Computed values

Compound & Symmetry & Case & Theory & Remark & Result \\
\hline
GaAs(110) (clean surface) & - & Cl atom (bonded to Cl, and to Ga of the surface) of intact adsorbed Cl2, at a coverage of 0.74/nm² & r2SCAN+rVV10 & at best metastable, as a reacted form is lower & Cl-Cl bond distance 2.28 Å; length of the Cl-Ga bond to the substrate 2.35 Å; height z (z = 0 at the top heavy atom of the adsorbate-free surface) 1.3 Å \\
As adatom on free-standing monolayer 2H-MoS$_2$ & - & - & r2SCAN+rVV10 & the same atoms are lower as another defect; not checked against measurements & binding energy of the free neutral atom to the sheet (positive if bound) 0.48 eV \\
orthorhombic dimolybdenum carbide & Pbcn & N at an interstitial site ($\mathrm{N_{i}}$), energetically most favorable site, gaseous N$_2$ as the N reservoir & PBEsol on rescaled r2SCAN geometries & not checked against measurements; the lowest interstitial has a host atom off its site, which may take a high barrier to reach; in the undisturbed crystal it would dissolve less, bind to vacancies more strongly and perhaps move faster & E$_{sol}$ (no ZPE) 0.34 eV; zero-point-corrected dissolution energy (zero-point term from r²SCAN) 0.35 eV \\
Ga-Zn-O in the amorphous phase (Ga:Zn at. ratio 1:5) & - & O atom (neighbours Zn at 1.95 Å (which has 4 O), Zn at 1.96 Å (4 O), Zn at 2.01 Å (4 O), Zn at 2.07 Å (4 O)), pristine, quenched model 6, 1 eV broadening, energies calibrated against the measured ZnO peak & LAK with a full core hole on r2SCAN geometries & such values missed their lab check; a learned potential made the glass & O K-edge absorption onset at a cross section of 0.25 Mb 531.80 eV; O K-edge XAS intensity-weighted average energy (IWAE, 528–548 eV) 538.53 eV; 1st peak energy in O K-XANES (of 4 peaks) 534.1 eV; photon energy of O K-edge absorption peak 2 of 4 537.5 eV; E$_{peak}$ (O K-edge absorption, peak 3 of 4) 540.5 eV; X-ray absorption peak energy E$_p$ (O K edge, 4th of 4 peaks) 545.6 eV \\